{"formula": "amorphous Ga-Zn oxide (Ga:Zn = 2:1)", "case": "Ga atom (neighbours O at 1.84, 1.86 and 1.89 Å; H at 1.56 Å; nearest metal Ga at 2.78 Å; 1.56 Å from the defect) at an O vacancy holding one H (charge -1; as H on metal; the missing O was bonded to 3 Ga; nearest metals Ga at 1.2 Å, Ga at 1.8 Å, Ga at 2.8 Å, Ga at 2.9 Å and Zn at 3.5 Å)", "xc": "r2SCAN meta-GGA", "remark": "such values missed their lab check; a learned potential made the glass; metals trap two of the electrons", "⁷¹Ga NMR quadrupolar coupling parameter C_Q [MHz]": 25.0, "quadrupolar asymmetry parameter ηQ": 0.63}
{"formula": "amorphous InZnO_x (In/Zn = 5/1)", "case": "O atom (neighbours Zn at 1.94 Å (which has 4 O), In at 2.05 Å (5 O), In at 2.20 Å (6 O), In at 2.27 Å (6 O)), quenched structure 7, no defects", "xc": "r2SCAN ΔSCF", "remark": "not checked against measurements; a learned potential made the glass", "core-electron binding energy shift ΔCEBE of O 1s from the O mean in the defect-free film [eV]": 0.00}
{"formula": "the reaction CH3I* → CH3* + I* on Al/Cu-terminated θ-CuAl2(101)", "xc": "rev-vdW-DF2", "remark": "this method missed its lab check", "intrinsic activation energy of the surface step, from the adsorbed reactant [eV]": 0.61, "ETS − E(gas-phase reactant) [eV]": 0.17}
{"formula": "a-SnO2", "case": "one triplet O2 molecule, most favorable site in one cell, center to nearest glass atom 1.83 Å before insertion, shortest contact after insertion 2.38 Å for O–O", "xc": "r2SCAN+rVV10", "remark": "not checked against measurements; a learned potential made the glass; the search can miss sites where the gas takes an electron or reacts", "solution energy (relative to the free gas, negative if bound) [eV]": 1.62, "zero-point correction to the dissolution energy [eV]": 0.07}